YScAs (space group I4/mmm); DFT-r2SCAN; nearest neighbours (Sc–As) 2.90 Å; nearest neighbours (Y–As) 3.02 Å
Sc5RuGa2 (space group Pbam); DFT-r2SCAN; width of hyperbolic range 0.00 eV; mean interband ε2 from 800 to 2500 nm 39
Y5Sb4Te (space group Immm); r²SCAN+rVV10; shear modulus 41.9 GPa; Young's modulus 104 GPa; Poisson ratio 0.24; density 5.97 g/cm³; hydrostatic bulk modulus 66.3 GPa; universal anisotropy index 1.1
Nb3CrFe8 (space group R3m); DFT-r2SCAN; electrons per atom (filled shells, Nb 4d) 4.3; band centre from the Fermi level (filled shells, Nb 4d) -2.48 eV; electrons per atom (filled shells, Cr 3d) 5.1; band centre from the Fermi level (filled shells, Cr 3d) -1.39 eV; electrons per atom (filled shells, Fe 3d) 6.7; band centre from the Fermi level (filled shells, Fe 3d) -2.56 eV
TlCu3S3 (space group Pm-3n); DFT-HSE06; computed band gap 0.00 eV
Rh3PtGa (space group C2/c); DFT-r2SCAN; mean Bader basin volume (Rh) 14.4 Å³; mean Bader basin volume (Pt) 16.4 Å³; mean Bader basin volume (Ga) 10.8 Å³
Sr2MnSnCl8 (space group P2/m); r²SCAN+U+rVV10; distance to the next valence band of its spin 0.31 eV
Sc2FeCu (space group P4/mmm); DFT-r2SCAN; formation energy -0.09 eV/atom
C11H11N3O7 (space group P-1); r²SCAN+rVV10; mean electron effective mass 2.70 m_e
In4Sb3Se (space group I-42m); r²SCAN+rVV10; resistivity times mean free path along worst axis 54.5 ×10⁻¹⁶ Ω m²
CsYSnTe3 (space group P21/m); DFT-HSE06; computed least direct gap 1.38 eV; computed band gap with spin-orbit coupling 1.24 eV; computed least direct gap with spin-orbit coupling 1.24 eV
CoSb3(PO4)6 (space group P1); r²SCAN+U; site moments (Co) 3.13 μB